Tl3Pu2HfS6 (space group C2/m, No. 12) / r²SCAN+rVV10 / mean atoms-in-molecules (AIM) basin volume for Tl: 29.3 Å³ / mean atoms-in-molecules (AIM) basin volume for Pu: 20.9 Å³ / mean atoms-in-molecules (AIM) basin volume for Hf: 12.8 Å³ / mean atoms-in-molecules (AIM) basin volume for S: 27.1 Å³
AlSbSeCl4 (space group I-4, No. 82) / r²SCAN+rVV10 / mean atoms-in-molecules (AIM) basin volume for Al: 4.6 Å³ / mean atoms-in-molecules (AIM) basin volume for Sb: 22.5 Å³ / mean atoms-in-molecules (AIM) basin volume for Se: 31.3 Å³ / mean atoms-in-molecules (AIM) basin volume for Cl: 32.6 Å³
HfNiPdSn (space group F-43m) / r²SCAN / mean atoms-in-molecules (AIM) basin volume for Hf: 13.5 Å³ / mean atoms-in-molecules (AIM) basin volume for Ni: 15.0 Å³ / mean atoms-in-molecules (AIM) basin volume for Pd: 18.6 Å³ / mean atoms-in-molecules (AIM) basin volume for Sn: 18.8 Å³
AgSbTeSe (space group Cm, No. 8) / r²SCAN+rVV10 / mean atoms-in-molecules (AIM) basin volume for Ag: 22.0 Å³ / mean atoms-in-molecules (AIM) basin volume for Sb: 25.0 Å³ / mean atoms-in-molecules (AIM) basin volume for Te: 32.7 Å³ / mean atoms-in-molecules (AIM) basin volume for Se: 29.5 Å³
KLiZn2Cl6 (space group C2/c) / r²SCAN+rVV10 / mean atoms-in-molecules (AIM) basin volume for K: 20.3 Å³ / mean atoms-in-molecules (AIM) basin volume for Li: 3.7 Å³ / mean atoms-in-molecules (AIM) basin volume for Zn: 12.8 Å³ / mean atoms-in-molecules (AIM) basin volume for Cl: 33.9 Å³
Cs3Tl2Br5Cl2 (space group I4/mmm, No. 139) / r²SCAN+rVV10 / mean atoms-in-molecules (AIM) basin volume for Cs: 41.6 Å³ / mean atoms-in-molecules (AIM) basin volume for Tl: 22.4 Å³ / mean atoms-in-molecules (AIM) basin volume for Br: 38.7 Å³ / mean atoms-in-molecules (AIM) basin volume for Cl: 40.4 Å³
Li3Tl3MgBr8 (space group R-3m, No. 166) / r²SCAN+rVV10 / mean atoms-in-molecules (AIM) basin volume for Li: 4.0 Å³ / mean atoms-in-molecules (AIM) basin volume for Tl: 31.3 Å³ / mean atoms-in-molecules (AIM) basin volume for Mg: 6.0 Å³ / mean atoms-in-molecules (AIM) basin volume for Br: 37.2 Å³
C13H7ClF3NO2S (space group P-1, No. 2) / r²SCAN+rVV10 / mean atoms-in-molecules (AIM) basin volume for C: 9.6 Å³ / mean atoms-in-molecules (AIM) basin volume for H: 6.1 Å³ / mean atoms-in-molecules (AIM) basin volume for O: 15.7 Å³ / mean atoms-in-molecules (AIM) basin volume for N: 6.8 Å³ / mean atoms-in-molecules (AIM) basin volume for S: 23.3 Å³ / mean atoms-in-molecules (AIM) basin volume for Cl: 31.2 Å³
Cs3Tl3SrBr8 (space group R-3m, No. 166) / r²SCAN+rVV10 / mean atoms-in-molecules (AIM) basin volume for Cs: 39.6 Å³ / mean atoms-in-molecules (AIM) basin volume for Tl: 33.9 Å³ / mean atoms-in-molecules (AIM) basin volume for Sr: 19.5 Å³ / mean atoms-in-molecules (AIM) basin volume for Br: 43.3 Å³
W2CrFe3 (space group R-3m, No. 166) / r²SCAN / mean atoms-in-molecules (AIM) basin volume for W: 16.1 Å³ / mean atoms-in-molecules (AIM) basin volume for Cr: 10.2 Å³ / mean atoms-in-molecules (AIM) basin volume for Fe: 11.1 Å³
Ni2Cu2AuZn2 (space group C2/m, No. 12) / r²SCAN / mean atoms-in-molecules (AIM) basin volume for Ni: 11.6 Å³ / mean atoms-in-molecules (AIM) basin volume for Cu: 11.9 Å³ / mean atoms-in-molecules (AIM) basin volume for Au: 17.9 Å³ / mean atoms-in-molecules (AIM) basin volume for Zn: 11.4 Å³
La2YRh2 (space group P4/mbm) / r²SCAN / mean atoms-in-molecules (AIM) basin volume for La: 23.2 Å³ / mean atoms-in-molecules (AIM) basin volume for Y: 22.2 Å³ / mean atoms-in-molecules (AIM) basin volume for Rh: 28.6 Å³